DFT results

compound  space group  case  theory  result
α-PbO2-type GeO₂  -  gap: HSE06  the Bethe-Salpeter equation (on r²SCAN's bands)  binding energy of the lowest singlet exciton by the Bethe-Salpeter equation 0.192 eV; height of the first bright exciton above the lowest singlet 0.000 meV; separation of the lowest singlet from the first that isn't dark 0.000 meV
Na₂WO₄  Fd3̄m  -  the Bethe-Salpeter equation (on r²SCAN's bands)  binding energy of the lowest singlet exciton by the Bethe-Salpeter equation 2.964 eV; height of the first bright exciton above the lowest singlet 285 meV; separation of the lowest singlet from the first that isn't dark 285 meV; total oscillator strength of the first bright exciton 1.30 per nm³; best-polarised oscillator strength of the first bright exciton 1.3 per nm³; height of the lowest singlet exciton above the lowest triplet 522.1 meV
TlGa2(BO3)3  Cc  -  the Bethe-Salpeter equation (on r²SCAN's bands)  binding energy of the lowest singlet exciton by the Bethe-Salpeter equation 0.545 eV; separation of the lowest singlet from the first that isn't dark 0.000 meV; height of the lowest singlet exciton above the lowest triplet 256.5 meV
PdHf₁₅O₃₂  P1  gap: HSE06  the Bethe-Salpeter equation (on r²SCAN's bands)  binding energy of the lowest singlet exciton by the Bethe-Salpeter equation 1.501 eV; height of the lowest singlet exciton above the lowest triplet 388.1 meV
Li₃Cu(C₆H₄O₃N)₄·4H₂O  P1  -  the Bethe-Salpeter equation (on r²SCAN's bands)  binding energy of the lowest singlet exciton by the Bethe-Salpeter equation 1.397 eV; height of the first bright exciton above the lowest singlet 408 meV; separation of the lowest singlet from the first that isn't dark 96 meV; total oscillator strength of the first bright exciton 0.12 per nm³; best-polarised oscillator strength of the first bright exciton 0.4 per nm³; height of the lowest singlet exciton above the lowest triplet 217.1 meV
Na₂₃AuSi₁₂O₃₆  P1  -  the Bethe-Salpeter equation (on r²SCAN's bands)  binding energy of the lowest singlet exciton by the Bethe-Salpeter equation 1.961 eV; height of the lowest singlet exciton above the lowest triplet 769.9 meV
Na₆LiAl₃Ge₂O₁₂  P1  gap: HSE06  the Bethe-Salpeter equation (on r²SCAN's bands)  binding energy of the lowest singlet exciton by the Bethe-Salpeter equation 0.744 eV; height of the first bright exciton above the lowest singlet 0.000 meV; separation of the lowest singlet from the first that isn't dark 0.000 meV; total oscillator strength of the first bright exciton 0.17 per nm³; best-polarised oscillator strength of the first bright exciton 0.5 per nm³; height of the lowest singlet exciton above the lowest triplet 68.6 meV
Rb₃Mg₃CH₃Br₈  Ama2  gap: HSE06  the Bethe-Salpeter equation (on r²SCAN's bands)  binding energy of the lowest singlet exciton by the Bethe-Salpeter equation 0.553 eV; height of the first bright exciton above the lowest singlet 0.000 meV; separation of the lowest singlet from the first that isn't dark 0.000 meV; total oscillator strength of the first bright exciton 0.22 per nm³; best-polarised oscillator strength of the first bright exciton 0.6 per nm³